{"formula": "rhombohedral AuAg₂NiIn", "sg": "R3m", "xc": "r2SCAN", "D(E) averaged from about 0.2 eV below to about 0.2 eV above EF [states/eV per atom]": 0.402}
{"formula": "tetragonal YFe₂Si₂", "sg": "I4/mmm", "case": "(001) plane strained biaxially by +1%", "xc": "PBEsol", "D(E) averaged from about 0.2 eV below to about 0.2 eV above EF [states/eV per atom]": 0.881, "strain energy Es [meV per atom]": 1.930, "avg. in-plane stress (+ = tension) [GPa]": 2.438}